AlIn3PSb3 (Amm2), using the In3AlAsSb3 cell parameters / PET-MAD-S 1.6 (machine-learned potential) / lowest zone-centre optic mode frequency (negative when imaginary): 35.48 cm⁻¹
Ge3N8Si3 (R-3m) / r2SCAN meta-GGA / lowest zone-centre optic mode frequency (negative when imaginary): 228.3 cm⁻¹
Cd2GeN4Sn (I-4) / DFT (PBEsol) / lowest zone-centre optic mode frequency (negative when imaginary): 105.7 cm⁻¹
CoGeMn2 (F-43m), (001) in-plane biaxial strain of -3% / r2SCAN meta-GGA (remark: doubtful: two programs disagree under PBEsol) / lowest zone-centre optic mode frequency (negative when imaginary): 157.1 cm⁻¹
Cs3FH2 (Immm) / r2SCAN meta-GGA / lowest zone-centre optic mode frequency (negative when imaginary): 39.00 cm⁻¹ / average electronic part of the relative permittivity: 2.683 / polarization-averaged long-wavelength refractive index: 1.638
lanthanum lutetium oxide (P-6m2) / SevenNet-l3i5 (machine-learned potential) / lowest zone-centre optic mode frequency (negative when imaginary): 69.62 cm⁻¹
Mo5Ti (Cmmm), using the VMo5 cell parameters / HSE03 / lowest zone-centre optic mode frequency (negative when imaginary): 205.8 cm⁻¹
AgTi2 (I4/mmm), +1% uniaxial strain parallel to [100] / r2SCAN meta-GGA / lowest zone-centre optic mode frequency (negative when imaginary): 131.1 cm⁻¹